Calculated properties

[r2SCAN with HSE06 band edges] GaInZnO4 (space group R3m), Sc substitutional on Zn, best-case growth conditions for incorporation, μ_Sc = -5.05 eV and μ_Zn = -0.21 eV with the elemental standard states as zero (remark: not checked against measurements): E_f(q = +1, E_F = E_VBM) = -2.64 eV, formation energy with the Fermi level at midgap = -1.13 eV
[r2SCAN with HSE06 band edges] ordered Hf0.5Zr0.5O2 (space group Cmmm), Br substitutional on O, at the 4g position coordinated by 1 Hf and 2 Zr atoms, mean bond length 2.10 Å, optimal growth conditions for incorporation, with Br and O chemical potentials of -1.94 and -5.3 eV referenced to the pure elements (remark: the host itself is unstable; the chemical potentials are unsure; not converged with the cell's size; not checked against measurements): E_f(q = +1, E_F = E_VBM) = -1.03 eV, formation energy with the Fermi level at midgap = 1.61 eV
[r2SCAN with HSE06 band edges] rutile SnO2, Ta substitutional on Sn, best-case growth conditions for incorporation, μ_Ta = -3.92 eV and μ_Sn = 0 eV with the elemental standard states as zero (remark: not checked against measurements): E_f(q = +1, E_F = E_VBM) = -2.78 eV, formation energy with the Fermi level at midgap = -1.36 eV
[r2SCAN with HSE06 band edges + a polaron self-interaction correction] monoclinic HfO2 (space group P21/c), Sc substitutional on Hf, best-case growth conditions for incorporation, μ_Sc = -8.01 eV and μ_Hf = -9.21 eV with the elemental standard states as zero (remark: not checked against measurements): E_f(q = 0, E_F = E_VBM) = 1.67 eV